Simulation summary

Crystal & Symmetry & Case & Theory & Strain energy [meV per atom] & Uniaxial stress σ (positive in tension) [GPa] \\
\hline
trigonal As1 Ga3 In3 P5 & No. 156 & +2% strain along [1-100], no Poisson relaxation & PET-MAD-S 1.6 (machine-learned potential) & 3.502 & 2.369 \\